Calculated properties

With r2SCAN meta-GGA, we obtain for bulk diffusion of Nb in fcc Ir (remark: this method missed its lab check) a migration barrier of the Nb_Ir–V_Ir complex of 2.81 eV.